Crystal; Symmetry; Case; Method; Remark; Result
Mg3Ru2Ga3; P-62m; neutral Ga-on-Mg antisite, 24-atom cell, from the pure elements; GGA-PBEsol; -; formation energy -0.1 eV
tetragonal W2RhCo; I4/mmm, no. 139; substitutional silver impurity at the rhodium site, site fraction 1/8; HSE06 hybrid DFT; -; density of states within about 0.4 eV of the Fermi level 0.385 states/eV per atom
HfCo2NiSi5; P3m1; neutral Si vacancy (site 4 of 5), 36-atom cell; GGA-PBEsol; -; density of states within about 0.4 eV of the Fermi level 0.357 states/eV per atom
K2NaIrH6; Fm-3m; -; SevenNet-l3i5 (machine-learned potential); -; lowest optical phonon at the zone centre (negative if imaginary) 120.7 cm⁻¹
cubic MgRhPdZn; F-43m, no. 216; substitutional calcium impurity at the magnesium site, site fraction 1/8; BEEF-vdW; -; density of states within about 0.4 eV of the Fermi level 0.314 states/eV per atom
Pb2Sn2S3Te; Pmm2; -; r2SCAN meta-GGA; -; volume 28 Å³ per atom
CeIrIn5; P4/mmm; Mn substituting for Ir, 1 in 4; r2SCAN meta-GGA; -; largest spin moment on one atom 3.246 μB
monoclinic Pt2AuAg8; C2/m, no. 12; -; r2SCAN meta-GGA; -; volume 17 Å³ per atom
tetragonal FeCo3Al2; P4/mmm, no. 123; neutral cobalt-site vacancy (14-fold site), 24-atom simulation cell, with respect to the elemental phases; r2SCAN+rVV10; doubtful; formation energy 1.8 eV
Ti2W; I4/mmm; (110) surface, 6.8 Å film; r2SCAN meta-GGA; -; surface energy 2.3 J/m²
Y2Cu4GaAl3; C222; Si substituting for Al (4-fold site), 1 in 9; HSE06 hybrid DFT; -; substitution energy 0.0 eV
Sr4Cu2O4BrClI2; Amm2; -; GGA-PBEsol; -; formation energy -2.0 eV per atom
monoclinic HfVSe3Te; Cm, no. 8; 2D slab, number of layers: 1; HISS; -; largest spin moment on one atom 1.910 μB
TeSe2; -; substitutional phosphorus impurity at the selenium site in a sheet, site fraction 1/24; r2SCAN meta-GGA; -; "lattice constant a 3.939 Å; height between the outermost atoms 3.398 Å; mean distance from the doped site to its 3 nearest neighbours 2.632 Å; change in area per atom -0.801 %"
NiSn; P6/mmm; (10-11) surface, 8.3 Å film; GGA-PBEsol; -; density of states within about 0.2 eV of the Fermi level 0.732 states/eV per atom
triclinic Cu3AgSi2Se6; P1, no. 1; -; PET-OMat-S (machine-learned potential); -; volume 22 Å³ per atom
trigonal In3Ga5Se6S2; P3m1, no. 156; neutral indium-site vacancy (site 1 of 3), calculated in a cell of 48 atoms; r2SCAN meta-GGA; -; "calculated widest gap near the Fermi level 0.789 eV; calculated gap between filled and empty levels 0.000 eV"
LiCo2O4; Fd-3m; neutral O vacancy, 28-atom cell; r2SCAN+rVV10; -; "density of states within about 0.4 eV of the Fermi level 0.588 states/eV per atom; spin polarisation near the Fermi level -53.44 %; net spin moment of the cell 3.978 μB; largest spin moment on one atom 1.304 μB"
orthorhombic Ni2Co5CuAl8; Amm2, no. 38; -; EAM (force field); -; volume 13 Å³ per atom
orthorhombic In3Te; Pnma, no. 62; (001) surface, 9.7-Å-thick slab; r2SCAN meta-GGA; doubtful; density of states within about 0.2 eV of the Fermi level 0.402 states/eV per atom
rhombohedral Sc4PdCu2Ga; R-3m, no. 166; (10-10) surface, 6.6-Å-thick slab; HISS; -; calculated band gap 0.0 eV
La3Y12Sc; P4/mmm; neutral La vacancy (site 2 of 2), 32-atom cell; HSE06 hybrid DFT; -; density of states within about 0.4 eV of the Fermi level 1.371 states/eV per atom
orthorhombic Ga3NP2; Imm2, no. 44; substitutional arsenic impurity at the phosphorus site, site fraction 1/10; DD-RSH-CAM; -; "calculated widest gap near the Fermi level 1.019 eV; calculated gap between filled and empty levels 1.019 eV"
Ta6PtSn; Pm-3; neutral Pt-on-Sn antisite, 32-atom cell; vdW-DF-cx; -; density of states within about 0.4 eV of the Fermi level 1.011 states/eV per atom
Bi3SbP4S4; P1; -; r2SCAN+rVV10; -; mean electron effective mass 0.24 electron masses
hexagonal AlB2N3; P63mc, no. 186; substitutional zinc impurity at the aluminum site, 12.5% Zn doping; r2SCAN+rVV10; doubtful; "net spin moment of the cell 0.360 μB; largest spin moment on one atom 0.071 μB"
rhombohedral Zr2GaN; R3m, no. 160; (11-20) surface, 6.4-Å-thick slab; HSE06 hybrid DFT; doubtful: it includes the strain energy of another functional's geometry; surface energy 1.8 J/m²
La6Rh2CoAu; R3; neutral La vacancy (site 1 of 2), 30-atom cell, from the pure elements; WC; doubtful: it includes the strain energy of another functional's geometry; formation energy 1.6 eV
orthorhombic K2PtIBr3; Amm2, no. 38; -; GGA-PBEsol; doubtful; hole mass (harmonic mean over directions) 2.192 m_e
trigonal CaZnO2; P3121, no. 152; -; WC; -; "calculated widest gap near the Fermi level 2.487 eV; calculated gap between filled and empty levels 2.487 eV"
tetragonal Ca5PdAu4; P4/mmm, no. 123; (110) surface, 10.0-Å-thick slab; DFT-LDA; -; work function 2.4 eV
tetragonal Cs2RbTcO4; I-42m, no. 121; -; vdW-DF2; -; mean electron effective mass 1.34 electron masses